Simulation summary

C2HfW3 [#194], +1% biaxial strain parallel to (0001)
functional: LDA
mean density of states in a window of roughly ±0.4 eV centred on EF: 0.754 states/eV per atom

GeNi3RuSi3 [#6]
functional: BLYP
V/N: 13.9 Å³/atom

Ge3Si5 [Cmm2], +1.6% uniaxial strain along [010], other dimensions held
functional: PBEsol
strain-induced change in total energy: 2.741 meV per atom
applied uniaxial stress (σ > 0 for tension): 2.592 GPa

MoNbS2Se2 [#6]
functional: PBE+D3(BJ)
E_f: -0.91 eV per atom